Calculated properties

At the r2SCAN+rVV10 level, InPo (R3m, no. 160) shows a volume-specific absorption cross-section σ_abs/V of a small sphere in H₂O (400–700 nm) of 5.5 μm²/μm³ and a volume-specific absorption cross-section σ_abs/V of a small sphere in H₂O (700–1350 nm) of 0.94 μm²/μm³.